Computed values

Cs3Rb5S4 (space group Pm) by HLE16 => calculated Eg 3.6 eV
AsCu3K2PRb (space group R3m) by DD-RSH-CAM => calculated Eg 2.6 eV